First-principles data

Pca2₁ Hf<sub>0.5</sub>Zr<sub>0.5</sub>O<sub>2</sub> with 3.12% Mg on cation sites, compensated by vacancies on 1.56% of O sites (ε<sub>biax</sub> = -3%, (001) film, one Zr<sub>16</sub>Hf<sub>15</sub>MgO<sub>63</sub> SQS, monodomain, axes: 1 long, 3 along P (P = 0 in fluorite)) was studied in DFT-PBEsol (remark: not checked against measurements; functionals disagree widely), where its effective piezoelectric coefficient d<sub>33</sub>,f of a clamped film along the film normal equals -0.46 pm/V. Within DFT (r2SCAN), GaAs (F-43m) with S on 3.7% of the As sites (8.1×10²⁰ cm⁻³) (periodic array of neutral dopants, at the undoped r2SCAN lattice, no spin-orbit coupling) (remark: not checked against measurements; the sampled k-points may miss some valleys) is found to have a Fermi energy measured from the bottom of the conduction band in the dopant-free host with as many added electrons and a uniform neutralizing background of 0.776 eV. The reaction N-H* + SiMe(NMe2)3 → N-SiMe(NMe2)2* + HNMe2 (SiMe(NMe2)3 = tris(dimethylamino)(methyl)silane) on amorphous Si<sub>3</sub>N<sub>4</sub> surface with 4.3 NH<sub>2</sub> nm⁻² and 4.3 NH nm⁻² (surface cell area 1.16 nm²) was studied in ωB97M-V//r2SCAN+rVV10 (remark: not checked against measurements; its edge-sharing tetrahedra may be unusually reactive; one patch of a glass that a learned potential made; the slab has a lower form), where its reaction energy from the separated reactants to the adsorbed products equals -1.15 eV, its reaction energy between isolated reactants and isolated products equals -0.64 eV and its by-product desorption energy equals 0.50 eV. Within PBE0-D3(BJ)/SMD//B3LYP-D4, the aqueous cleavage of the Si-F bond of Si(SiH3)3-F (a cluster model of silicon after a halogen's etch) by H3PO4 (3 further explicit waters, etchant at 1 mol/L, associative path) (remark: this method missed its lab check) is found to have a reactant-complex free energy at 25 °C, referenced to the free reactants of 24.6 kJ/mol, a ΔG(INT) vs. separated reactants (adduct, 25 °C) of 51.7 kJ/mol, a ΔG<sub>TS2</sub> (Si-F breaking + H transfer, T = 25 °C, relative to the free reactants) of 65.6 kJ/mol and a free energy of the product complex with respect to the isolated reactants at 25 °C of 12.6 kJ/mol. Within DFT (r2SCAN), O vacancy near the amorphous SiO<sub>2</sub>/amorphous InGaZnO<sub>4</sub> interface (model 2) (a-SiO<sub>2</sub> side of interface 1, d = 5.7 Å) (remark: one site in one model; shallow levels aren't counted) is found to have a stable charge state at the VBM of amorphous InGaZnO<sub>4</sub> of 2 e and a most stable charge state when E<sub>F</sub> lies at the CBM of a-InGaZnO<sub>4</sub> of 0.00 e. the reaction Mo(cyclo[CCHCHCHCHCH])(C6H6)* → Mo(C6H6)* + cyclo[CCHCHCHCHCH]* on Si-terminated hexagonal MoSi2(10-11) was studied in RPBE//rev-vdW-DF2 (remark: this method puts whole depositions too far uphill), where its ΔE<sub>rxn</sub> (species adsorbed separately) equals -1.20 eV. An O atom (bonded to 4 Zn at 1.93 to 2.25 Å) in a-In–Ga–Zn–O with cation ratio In:Ga:Zn = 1:1:4 (pristine, quenched model 1) was studied in r2SCAN with semicore states (remark: such values missed their lab check; a learned potential made the glass), where its ¹⁷O C_Q equals 2.04 MHz. An I atom (in H2ISi; bonded to Si; accepting an H bond from O) of the adsorbed product of the step O-H* + SiH2I2 → O-SiH2I* + HI on amorphous SiO2 with 4.1 OH per nm² (coverage 0.69 per nm²) was studied in r2SCAN+rVV10 (remark: one small patch, and a learned potential made the glass; the surface is metastable, as it has a lower form; the product may have lower forms), where its bond distance R(I–Si) equals 2.46 Å, its H···A hydrogen-bond length (accepted from O) equals 2.71 Å and its vertical position with respect to the top non-H surface atom prior to adsorption equals -0.3 Å. gaseous Zr(GeH3)Cl3 (name: trichloro(germyl)zirconium) was studied in ωB97M-V//ωB97X-D3(BJ), where its E(cation, optimized) − E(cation, neutral geometry) equals -0.72 eV and its energy of the optimised anion relative to the vertically formed anion equals -0.45 eV. Within LAK on r2SCAN geometries, a Ga atom (bonded to 4 O; 3.73 Å from the defect) at interstitial H (charge +1; as a hydroxyl; nearest metals Ga at 2.4 Å, Zn at 2.5 Å, Ga at 2.7 Å, Ga at 3.4 Å and Zn at 3.5 Å) in a-InGaZnO<sub>4</sub> at a low density of 5.24 g/cm³ (remark: such values missed their lab check; a learned potential made the glass) is found to have a C_Q (e²qQ/h) of ⁷¹Ga of 7.1 MHz. the Σ67 (972)[-111] symmetric tilt grain boundary in bcc W was studied in DFT (r2SCAN) (remark: this method missed its lab check), where its grain boundary energy equals 2.621 J/m2 and its areal excess volume equals 0.30 Å. Within DFT (r2SCAN), an In atom (with a share of the trapped electrons; neighbours O at 2.08, 2.13, 2.20 and 2.24 Å; nearest metal Zn at 2.85 Å; 2.09 Å from the defect) at an O vacancy (charge 0; the missing O was bonded to 3 In; nearest metals In at 2.0 Å, In at 2.1 Å, In at 2.3 Å, In at 2.9 Å and Zn at 3.2 Å) in a-In–Ga–Zn–O with cation ratio In:Ga:Zn = 10:1:1 (remark: such values missed their lab check, which had only other elements; a learned potential made the glass; it may ionize in a larger cell) is found to have a C_Q(¹¹⁵In) of -98 MHz and an EFG asymmetry parameter η of 0.47.